Calculated properties

Na3Sc3C2Cl4 (P-3m1) / r2SCAN / magnetic moment 0.00 μB/atom
sodium chromate (Na2CrO4) (Fd-3m, #227) / r2SCAN / magnetic moment 0.00 μB/atom
AgPb2SbSe4 (Cmmm, #65) / r²SCAN+rVV10 / magnetic moment 0.00 μB/atom
LaGdFeC2 (Pnma, #62) / PBE / magnetic moment 1.52 μB/atom
GdMoC2 (P63/mmc, #194) / r2SCAN / magnetic moment 1.76 μB/atom
Cr3Si-type V3As / PBE / magnetic moment 0.00 μB/atom
W2Re3Co3B4 (Pm, #6) / PBE / magnetic moment 0.00 μB/atom
ordered Cs0.5Na0.5Cl (Fddd, #70) / PBE / magnetic moment 0.00 μB/atom
ReNiIr (Ama2, #40) / r2SCAN / magnetic moment 0.00 μB/atom
Zr2Cu3Be14 (R3m) / r2SCAN / magnetic moment 0.00 μB/atom
Ti4ReOs2Pt (I4/mmm, #139) / PBE / magnetic moment 0.00 μB/atom
NaBaInSb2 (I-4m2, #119) / r2SCAN / magnetic moment 0.00 μB/atom
RuVO2F6 (P1, #1) / r²SCAN+U (remark: the magnetic order is undecided) / magnetic moment 0.03 μB/atom
Rb2MgGe4 (F-43m, #216) / r2SCAN / magnetic moment 0.00 μB/atom
KGeP (P-43m, #215) / r2SCAN / magnetic moment 0.00 μB/atom
BaGdMo2O6 (P-1, #2) / r²SCAN+U / magnetic moment 0.60 μB/atom
CrFe2GaGe2 (Cmmm, #65) / r2SCAN / magnetic moment 1.03 μB/atom
La4N2S3 (Pnnm, #58) / r²SCAN+rVV10 / magnetic moment 0.00 μB/atom
CsLuSn2Se6 (P1, #1) / HSEsol / magnetic moment 0.00 μB/atom
rutile iron(II) fluoride (P42/mnm, #136) / r²SCAN+U / magnetic moment 0.00 μB/atom [expt.: FeF2 (amorphous): saturation moment per atom 1.3 μB (film, approximate; saturated at high field, below 21 K, magnetization)]
indium tungstate (In2W3O12) (P2/c, #13) / r2SCAN / magnetic moment 0.00 μB/atom
Pa2Mo2O11 (R-3m) / r²SCAN+D4 / magnetic moment 0.00 μB/atom
LiCuZnSi (F-43m) / r2SCAN / magnetic moment 0.00 μB/atom
CuFe2Cr3S8 (R-3m, #166) / r2SCAN / magnetic moment 0.00 μB/atom